Computed values

Q: What does r2SCAN on HSE06 geometries give for the Sn–vacancy complex (Sn_In–V_Zn) in IGZO (InGaZnO4) [P2/m, No. 10] (Ga and Zn ordered in rows, charge 0, spin 1/2, on the In site with 6 O at a mean 2.19 Å, about C1 symmetry, nucleus: O with 1 Ga at 1.89 Å and 1 Zn at 1.99 Å, with the most spin) (remark: this charge is never the stable one)?
A: The ¹⁷O quadrupole coupling constant is -12.2 MHz and the Voronoi atomic spin population ρ is 0.778 electrons.